Compound	Symmetry	Case	Functional	Remark	Quadrupole coupling eQVzz/h of ¹¹B [MHz]	Net spin on the atom (in its Voronoi cell) [electrons]
BN	F-43m, No. 216	Si(B)-O(N) pair, charge +1, spin 1/2, about Cs symmetry, nucleus: B with 3 N at 1.51 to 1.56 Å, with the most spin	r2SCAN on HSE06 geometries	this charge is never the stable one	1.19	0.366